When the Ti(Si)-Al(Si) complex in beta-Si3N4 (charge -1) is calculated with r2SCAN, the Q_N (Bader, single atom at r = 0.9 Å from the defect centre) is -1.99 e, the Q_N (Bader, single atom at r = 2.2 Å from the defect centre) is -2.09 e, the Q_N (Bader, single atom at r = 2.3 Å from the defect centre) is -2.32 e, the average partial charge from Bader analysis of 2 silicon atoms 2.6 Å away from the defect center is 3.08 e, the Q_N (Bader, single atom at r = 2.7 Å from the defect centre) is -2.07 e and the Q_N (Bader, single atom at r = 2.9 Å from the defect centre) is -2.32 e.
We ran r2SCAN on r2SCAN+rVV10 geometries on an N atom (in C12H31GaN3; bonded to 2 C and Ga; accepting an H bond from O) of reacted Ga(NEt2)3 (turned into C12H31GaN3 (with H from the slab, on O)) on α-cristobalite SiO2(101) with 4.9 Q³ silanols/nm² (coverage 0.61 per nm²) (remark: other products may be lower) and found that its Bader charge on N in the ground state is -1.24 e, its Bader charge on N in the core-hole state, including the charge of the hole is -1.18 e and its adsorbate's uptake of Bader electrons in response to core ionisation (overstates the charge transfer) is 0.15.
When a surface N atom (bonded to 2 H, and to O of the adsorbate; donating an H bond to N; 1.8 Å above the adsorbate-free surface's top heavy atom) beside reacted O3 (split into H2NO (with NH2 from the slab, with no bond to the surface) and O2 (on Ga)) on GaN(10-10), with one NH2 on each top Ga and one H on each top N (coverage 1.01 per nm²) is calculated with r2SCAN on r2SCAN+rVV10 geometries (remark: other products may be lower; less sure, as electrons probably drifted into a level that the hole pulls down), the Bader charge on N in the core-hole state, including the charge of the hole is -0.71 e.
When an N atom (in C2H6N; bonded to 2 C, and to Hf of the surface; N-C 1.45 to 1.46 Å, N-surface Hf 2.14 Å) of the adsorbed product of the step Hf(NMe2)3* → Hf(NMe2)2* + NMe2* (earlier: Hf(NMe2)4 dissociates at its bond to NMe2) on pristine monoclinic HfO2(-111) (coverage 0.76 per nm²) is calculated with r2SCAN on r2SCAN+rVV10 geometries (remark: the product may have lower forms), the Bader charge on N in the ground state is -1.25 e, the Bader charge on N in the core-hole state, including the charge of the hole is -1.19 e and the adsorbate's uptake of Bader electrons in response to core ionisation (overstates the charge transfer) is 0.26.
When the H(i)-Li(Al) complex in wurtzite AlN (charge -1, atom: N with 1 H at 1.02 Å and 3 Al at 1.89 Å, 1.0 Å from the defect) is calculated with r2SCAN, the ground-state Bader charge of N is -2.03 e and the N Bader charge variation ΔQ with respect to the perfect lattice is 0.37 e.
We ran r2SCAN on r2SCAN+rVV10 geometries on an N atom (in a molecule with no bond to the surface; bonded to 2 C and Hf; one of 4 alike) of intact adsorbed Hf(NEt2)4 on α-Al2O3 (0001) (hydroxylated, bridging OH: 15.3 nm⁻²) (coverage 0.73 per nm²) and found that its Bader charge on N in the ground state is -1.31 e, its Bader charge on N in the core-hole state, including the charge of the hole is -1.20 e, its adsorbate's uptake of Bader electrons in response to core ionisation (overstates the charge transfer) is 0.08 and its CLS_max − CLS_min for N 1s over like atoms (initial state) is 0.26 eV.
We ran r2SCAN on r2SCAN+rVV10 geometries on an N atom (bonded to 2 C and Si, and to Zn of the surface; one of 2 alike) of intact adsorbed SiMe2(NMe2)2 on hydroxylated wz-ZnO(0001) (5.6 μ-OH nm⁻²) (coverage 0.92 per nm²) (remark: the slab has an unscreened polarization field; a bond of the surface opens) and found that its Bader charge on N in the ground state is -1.39 e, its Bader charge on N in the core-hole state, including the charge of the hole is -1.27 e, its adsorbate's uptake of Bader electrons in response to core ionisation (overstates the charge transfer) is 0.22 and its CLS_max − CLS_min for N 1s over like atoms (initial state) is 0.06 eV.